| Formula | Symmetry | System | Theory | Root-mean-square displacement of atoms from their ideal lattice positions [Å] | Largest principal strain against the perfect crystal at equal volume (in any cell, uncertain by up to 2 points) [%] |
|---|---|---|---|---|---|
| Ni₂Al₃ | #164 | vacancies created by randomly removing Al atoms, 6.0 per 100 lattice sites, or 10% of the Al sites | GGA-PBEsol | 0.12 | 0.9 |